Calculations on Ba1 Hf1 Mg1 O6 Zr1 (space group Pmmm) with DFT (PBE) yield an electron effective mass of 0.39 electron masses.